formula, system, functional, remark, result
clean TiN(100), "reaction MoCl5 → MoCl4* + Cl* at a full inhibitor layer of phenylphosphonic acid (bound by PhPO3H2 → PC6H6O3* + ½ H2; 4.5 per nm²), A = 1.78 nm², P = 10 Pa", transition-state theory on optB88-vdW//r2SCAN+rVV10, "not checked against measurements; each molecule is taken to wait as the bound ion; from a constrained structure, not a true saddle; the adsorbed precursor is ionized, so this holds only at about one per cell; the top may be a constrained point on the way into the layer; with estimated vibrations", "Arrhenius activation energy for reaction from the adsorbed state (400 °C) 1.71 eV; log10 of the surface reaction rate constant relative to the adsorbed state, k in s⁻¹, T = 400 °C -1.6; log10 of the forward turnover frequency in s⁻¹ at 400 °C, neglecting the reverse reaction -2.5"
non-crystalline HfO2 with 6.7 surface OH groups per square nanometer, "reaction O-H* + Mo(NMe2)4 → O-Mo(NMe2)3* + HNMe2 (Mo(NMe2)4 = tetrakis(dimethylamido)molybdenum), A = 1.19 nm² per cell", rev-vdW-DF2//r2SCAN+rVV10, not checked against measurements; one patch of a glass that a learned potential made, reaction energy between isolated reactants and isolated products -0.79 eV
non-crystalline SiO2 with 4.1 surface OH groups per square nanometer, "reaction O-H* + MoO2Cl2 → O-MoO2Cl* + HCl at a full inhibitor layer of (dimethylamino)dimethyl(3,3,3-trifluoropropyl)silane (bound by SiMe2(C2H4CF3)(NMe2) + H* → SiC5H10F3* + C2H7N; 2.1 per nm²), less one molecule per cell,, A = 1.45 nm² per cell", HSE06-D3(BJ)//r2SCAN+rVV10, not checked against measurements; one patch of a glass that a learned potential made; the slab has a lower form, "apparent barrier (transition state vs. separated reactants) 0.04 eV; activation barrier from the adsorbed state 0.91 eV; reaction energy to the adsorbed products, relative to the separated reactants -0.12 eV; reaction energy between isolated reactants and isolated products -0.15 eV"
clean tungsten (110) surface, "reaction [C7H17NO2Si]H* + Hf(NMe2)4 → [C7H17NO2Si]Hf(NMe2)3* + HNMe2 (Hf(NMe2)4 = tetrakis(dimethylamido)hafnium) at a full inhibitor layer of (3-aminopropyl)triethoxysilane (bound by APTES → SiC7H18NO2* + C2H5O*; 1.3 per nm²), A = 1.48 nm² per cell", optB88-vdW//r2SCAN+rVV10, not checked against measurements; the reference layer relaxed to a lower form, "apparent barrier (transition state vs. separated reactants) -0.06 eV; reaction energy to the adsorbed products, relative to the separated reactants -0.69 eV; reaction energy between isolated reactants and isolated products 0.02 eV"
clean ruthenium (0001) surface, "H2 adsorbed on a full inhibitor layer of butyltrihydroxysilane (bound by Si(nBu)(OH)3 → SiC4H11O3* + ½ H2; 5.1 per nm²), A = 1.57 nm², P = 10 Pa", transition-state theory on r2SCAN+rVV10, this method missed its lab check on layers' densities and losses, "log10 of the equilibrium site occupancy (fraction of sites) by the intact molecule at 250 °C, neglecting reactions -8.2"
clean copper (111) surface, "reaction RuO4 → RuO3* + O* at a full inhibitor layer of 1-octanethiol (bound by OctSH → C8H17S* + ½ H2; 6.1 per nm²), A = 1.48 nm² per cell", rev-vdW-DF2//r2SCAN+rVV10, not checked against measurements, "reaction energy to the adsorbed products, relative to the separated reactants -0.05 eV"
(2×1)-O/Mo(110) with 1/2 ML of O at 3-fold sites, "tetrakis(dimethylamido)hafnium adsorbed on a full inhibitor layer of (dimethylamino)trimethylsilane (bound by SiMe3(NMe2) → SiC3H9* + C2H6N*; 1.1 per nm²), less one molecule per cell,, A = 1.82 nm², P = 10 Pa", transition-state theory on optB88-vdW//r2SCAN+rVV10, not checked against measurements; with estimated vibrations, "log10 of the equilibrium site occupancy (fraction of sites) by the intact molecule at 250 °C, neglecting reactions 0.0"